CaY4Pt5, (101) slab, roughly 10 Å in thickness, a {510} face of the cubic parent, outermost platinum substituted with palladium
functional: BLYP
work function: 2.7 eV

TaIrSi(001) (Pnma), t_film = 10.9 Å
functional: DFT (r2SCAN)
work function: 4.5 eV